Simulation summary

Within r2SCAN+rVV10, from the Fermi surface, Sc$_{4}$Se$_{3}$S$_{2}$ (C2/m, #12) is found to have an average plasma frequency of 3.61 eV. RbKBi$_{2}$O$_{6}$ (Fm$\bar{3}$m, #225) was studied in r2SCAN, from the Fermi surface, where its average plasma frequency equals 2.45 eV. Within r2SCAN, from the Fermi surface, Si6P (Pnma) is found to have an average plasma frequency of 3.97 eV. Within r2SCAN+D4, from the Fermi surface, ScTe$_{2}$ (P$\bar{3}$m1, #164) is found to have an average plasma frequency of 4.01 eV. Within r2SCAN+rVV10, from the Fermi surface, MgHf3S6 (I41/amd) is found to have an average plasma frequency of 2.34 eV. Within r2SCAN, from the Fermi surface, CaNbN2 (R-3m) is found to have an average plasma frequency of 4.98 eV. Within r2SCAN, from the Fermi surface, Ba$_{2}$HfTaO$_{6}$ (Fm$\bar{3}$m, #225) is found to have an average plasma frequency of 3.59 eV. LiMg2Bi2 (C2/m) was studied in r2SCAN+rVV10, from the Fermi surface, where its average plasma frequency equals 4.29 eV. TlBi3 (Im-3m) was studied in r2SCAN+rVV10, from the Fermi surface, where its average plasma frequency equals 9.12 eV. Ba$_{2}$BiCdO$_{6}$ (Fm$\bar{3}$m, #225) was studied in r2SCAN+rVV10, from the Fermi surface, where its average plasma frequency equals 2.85 eV. NbNi4P16 (C2/c) was studied in r2SCAN+rVV10, from the Fermi surface, where its average plasma frequency equals 1.66 eV. Cu2Si2As3P (Pmn21) was studied in r2SCAN, from the Fermi surface, where its average plasma frequency equals 3.26 eV.